Simulation summary

Compound; Space group; Case; Theory; Remark; Result
orthorhombic iridium bismuth oxide IrBi3O7; Cmcm; S dopant on an O site (SO) (site 2 of 4), 1 out of 28; r2SCAN; -; density of states within about 0.4 eV of the Fermi level 0.339 states/eV per atom
tetragonal scandium iridium palladium silicide Sc2IrPd3Si4; P-4m2; -; r2SCAN; -; density of states within about 0.4 eV of the Fermi level 0.394 states/eV per atom
NbMo2Se4Te2; -; Cr dopant on a Mo site (CrMo) (next to 6 Se) in a sheet, 1 out of 6; N12; doubtful: the cells may differ in a second way, such as a distortion that only some of them made, so their differences needn't come from the stated change; density of states within about 0.4 eV of the Fermi level 0.548 states/eV per atom
tetragonal Ba2GeBi5; I4mm; -; HSE12s; -; density of states within about 0.4 eV of the Fermi level 0.439 states/eV per atom
orthorhombic zirconium molybdenum silicide ZrMoSi; Fmmm; -; BLYP; -; density of states within about 0.4 eV of the Fermi level 0.607 states/eV per atom
Pb3CdSn2Te6; Pm; neutral Te vacancy (next to 3 Pb and 3 Sn), 24-atom cell; PBEsol; -; density of states within about 0.4 eV of the Fermi level 0.196 states/eV per atom
tetragonal Mg4RhCu3 intermetallic; P4/mmm; Au dopant on a Rh site (AuRh), 1 out of 4; HSE12; -; density of states within about 0.4 eV of the Fermi level 0.290 states/eV per atom
Mg3Ir2ZnSi2; P3m1; Cd substituting for Mg (next to 4 Ir, 4 Mg and 3 Si), 1 in 12; r2SCAN; -; density of states within about 0.4 eV of the Fermi level 0.231 states/eV per atom
cubic ScHfMo4 intermetallic; F-43m; neutral Hf on the Sc site (HfSc), periodic cell with 24 atoms; HSE06; -; density of states within about 0.4 eV of the Fermi level 0.598 states/eV per atom
trigonal InAl5N3P3; P3m1; neutral P vacancy (VP) (next to 1 Al and 3 In), periodic cell with 48 atoms; PBEsol; -; density of states within about 0.4 eV of the Fermi level 0.112 states/eV per atom
SrAg2Al3; P6/mmm; Cu substituting for Ag, 1 in 12; LDA; -; density of states within about 0.4 eV of the Fermi level 0.292 states/eV per atom
MgV2O4; R3m; Au substituting for Mg (4-fold site), 1 in 4; r²SCAN+rVV10; -; "density of states within about 0.4 eV of the Fermi level 0.349 states/eV per atom; spin polarisation near the Fermi level 99.98 %; net spin moment of the cell 15 μB; largest spin moment on one atom 1.664 μB"
rhombohedral vanadium trioxide; -; P dopant on an O site (P_O), 1 out of 24; r2SCAN; -; "density of states within about 0.4 eV of the Fermi level 0.442 states/eV per atom; spin polarisation near the Fermi level 98.26 %; net spin moment of the cell 31 μB; largest spin moment on one atom 1.694 μB"
tetragonal ScTi2Ir9 intermetallic; P4/mmm; -; TM; -; density of states within about 0.4 eV of the Fermi level 0.839 states/eV per atom
orthorhombic WPd2 intermetallic; Immm; neutral W vacancy (VW), periodic cell with 27 atoms; r²SCAN+rVV10; -; density of states within about 0.4 eV of the Fermi level 0.584 states/eV per atom
rhombohedral Ru2PtNiAl4 intermetallic; R-3m; neutral Ni on the Al site (NiAl) (next to 6 Al, 1 Ni, 3 Pt and 4 Ru), periodic cell with 32 atoms; HSE06; doubtful: the average over energy may be far from the value at the Fermi level itself, and can even change the other way; density of states within about 0.4 eV of the Fermi level 0.225 states/eV per atom
trigonal Pt2NiCuAl6 intermetallic; P3m1; -; BEEF-vdW; -; density of states within about 0.4 eV of the Fermi level 0.212 states/eV per atom
orthorhombic titanium zinc nitride Ti4ZnN2; Cmcm; neutral Ti vacancy (VTi) (4-fold site), periodic cell with 42 atoms; LDA; -; density of states within about 0.4 eV of the Fermi level 0.551 states/eV per atom
rhombohedral YPt2Al intermetallic; R-3m; -; optB86b-vdW; -; density of states within about 0.4 eV of the Fermi level 0.475 states/eV per atom
Ni4Al2Si5Ge; P1; -; PBEsol; -; "density of states within about 0.4 eV of the Fermi level 0.214 states/eV per atom; energy of mixing from Ni2AlGe3 and Ni2AlSi3 in the C2221 structure 4.158 meV/atom"
monoclinic Sc6AsS5; C2/m; -; HSE06; -; density of states within about 0.4 eV of the Fermi level 0.392 states/eV per atom
Y2RhCoC; P4/mmm; neutral Rh-on-Co antisite, 30-atom cell; r²SCAN+rVV10; -; density of states within about 0.4 eV of the Fermi level 0.573 states/eV per atom
tetragonal La2CuZn4Al3 intermetallic; P-4m2; neutral La on the Zn site (LaZn) (site 3 of 3), periodic cell with 30 atoms; r2SCAN; -; density of states within about 0.4 eV of the Fermi level 0.425 states/eV per atom
Hf3Ti2NbCoSb2; Amm2; -; r2SCAN; -; "density of states within about 0.4 eV of the Fermi level 0.672 states/eV per atom; shear modulus (Hill average) 75.84 GPa; Young's modulus (Hill average) 192.6 GPa; energy of mixing from Hf3Ti3CoSb2 and Hf3Nb3CoSb2 in the P-62m structure -4.443 meV/atom; Poisson's ratio (Hill average) 0.270; longitudinal speed of sound in a polycrystal 4.916 km/s"